DFT results

tin(II) sulfide [P2₁3], temperature: 300, bands: hse06, carriers: holes, doping: 19 by r²SCAN's bands fitted to HSE06's (with spin-orbit coupling) => input bandgap (HSE06+SOC) 2.07 eV
Bi₂₅FeO₃₉ [P1] by r²SCAN+U => frequency of the lowest-lying optical mode 30 1/cm
ScNb₃O₆ [P6₃/mcm] by HSE => calculated energy gap 1.66 eV
ZnCo2Se4 [Fd-3m] by r²SCAN+rVV10 => mass density 6.49 g/cm³, energy relative to the most stable decomposition products 20 meV per atom, E_coh per atom 3.68 eV per atom